Calculated properties

According to r2SCAN + spin-orbit coupling, KCaAsI6 (P312) has a spin splitting of the valence band of 140 meV and a spin-splitting energy ΔE (CB) of 81 meV. At the r2SCAN + spin-orbit coupling level, Rb2CeBr8 (C2/m) shows a spin splitting of the valence band of 0.00 meV, a spin-splitting parameter α of the valence band of 0.00 eV Å, a spin-splitting energy ΔE (CB) of 0.00 meV and a spin-splitting parameter α of the conduction band of 0.00 eV Å. At the r2SCAN + spin-orbit coupling level, C₂H₁₂Cl₂N₈O₁₀Sr (#2) shows a spin splitting of the valence band of 0.00 meV, a spin-splitting parameter α of the valence band of 0.00 eV Å, a spin-splitting energy ΔE (CB) of 0.00 meV and a spin-splitting parameter α of the conduction band of 0.00 eV Å. At the r2SCAN + spin-orbit coupling level, CsRbSe₃Sn (#12) shows a spin splitting of the valence band of 0.00 meV, a spin-splitting parameter α of the valence band of 0.00 eV Å, a spin-splitting energy ΔE (CB) of 0.00 meV and a spin-splitting parameter α of the conduction band of 0.00 eV Å. According to r2SCAN + spin-orbit coupling, zinc hexafluorostannate (#225) has a spin splitting of the valence band of 0.00 meV, a spin-splitting parameter α of the valence band of 0.00 eV Å, a spin-splitting energy ΔE (CB) of 0.00 meV and a spin-splitting parameter α of the conduction band of 0.00 eV Å. According to r2SCAN + spin-orbit coupling, Ba₂IInO₃ (#129) has a spin splitting of the valence band of 0.00 meV, a spin-splitting parameter α of the valence band of 0.00 eV Å, a spin-splitting energy ΔE (CB) of 0.00 meV and a spin-splitting parameter α of the conduction band of 0.00 eV Å. At the r2SCAN + spin-orbit coupling level, Bi₃RbS₅ (#62) shows a spin splitting of the valence band of 0.00 meV, a spin-splitting parameter α of the valence band of 0.00 eV Å, a spin-splitting energy ΔE (CB) of 0.00 meV and a spin-splitting parameter α of the conduction band of 0.00 eV Å. According to r2SCAN + spin-orbit coupling, C₁₇H₁₃NO₂ (#4) has a spin splitting of the valence band of 0.00 meV and a spin-splitting energy ΔE (CB) of 0.00 meV. According to r2SCAN + spin-orbit coupling, Sr3AlN3 (P21/c) has a spin splitting of the valence band of 0.00 meV, a spin-splitting parameter α of the valence band of 0.00 eV Å, a spin-splitting energy ΔE (CB) of 0.00 meV and a spin-splitting parameter α of the conduction band of 0.00 eV Å. At the r2SCAN + spin-orbit coupling level, Ag₃NbS₄ (#31) shows a spin splitting of the valence band of 0.00 meV, a spin-splitting parameter α of the valence band of 0.12 eV Å and a spin-splitting energy ΔE (CB) of 0.00 meV. At the r2SCAN + spin-orbit coupling level, Ca3Ce2HfN6 (C2/m) shows a spin splitting of the valence band of 0.00 meV, a spin-splitting parameter α of the valence band of 0.00 eV Å, a spin-splitting energy ΔE (CB) of 0.00 meV and a spin-splitting parameter α of the conduction band of 0.00 eV Å. According to r2SCAN + spin-orbit coupling, C16H14N2O3S (P-1) has a spin splitting of the valence band of 0.00 meV, a spin-splitting parameter α of the valence band of 0.00 eV Å, a spin-splitting energy ΔE (CB) of 0.00 meV and a spin-splitting parameter α of the conduction band of 0.00 eV Å.